First-principles data

[r2SCAN on HSE06 geometries] anatase (TiO2), substitutional Cu on the Ti site (CuTi), charge +1, spin 2, about Cs symmetry, nucleus: Cu with 6 O at 1.94 to 2.04 Å, part of the defect and with the most spin (remark: transition-metal guests' couplings missed their lab check; a lower, rearranged state exists; much of the isotropic part may be the PAW potential's error; the orbital term is left out, and may be large): isotropic ⁶³Cu HFCC = -141 MHz
[DFT-HSE06] monoclinic HfO2 in P2_1/c, No. 14, substitutional Cu on the Hf site (CuHf), charge +1, spin 1, about C1 symmetry, nucleus: Cu with 4 O at 1.80 to 1.84 Å, part of the defect, 1.84 Å from the atom with the most spin (remark: transition-metal guests' couplings missed their lab check; a lower, rearranged state exists; the ground state is unsure): isotropic ⁶³Cu HFCC = -49.0 MHz, ⁶³Cu anisotropic hyperfine constant b (A∥ = a + 2b) = 8.92 MHz
[PBEsol on HSE06 geometries] wurtzite ZnO in P6_3mc, No. 186, substitutional N on the O site paired with substitutional Cu on the Zn site (NO–CuZn), charge 0, spin 1, about C1 symmetry, nucleus: Cu with 1 N at 1.82 Å and 3 O at 1.98 to 2.02 Å, part of the defect and with the most spin (remark: transition-metal guests' couplings missed their lab check; much of the isotropic part may be the PAW potential's error; the orbital term is left out, and may be large): isotropic ⁶³Cu HFCC = -3.43 MHz
[DFT-HSE06] α-Al2O3, Cu in an interstitial position (Cu_i), charge +3, spin 1, about S6 symmetry, nucleus: Cu with 6 O at 1.92 Å, part of the defect and with the most spin (remark: transition-metal guests' couplings missed their lab check; much of the isotropic part may be the PAW potential's error; the orbital term is left out, and may be large): isotropic ⁶³Cu HFCC = -295 MHz